Computed values

α-Al$_{2}$O$_{3}$, iron interstitial defect (Fe$_\text{i}$), charge 0, spin 1, about S6 symmetry, nucleus: Al with 6 O at 1.87 to 2.05 Å and 1 Fe at 2.13 Å, 2.13 Å from the atom with the most spin, mean of 2 alike; r²SCAN on HSE06 geometries; ²⁷Al C$_{Q}$: -10.9 MHz; site spin magnetisation (Voronoi-cell integration): -0.026 electrons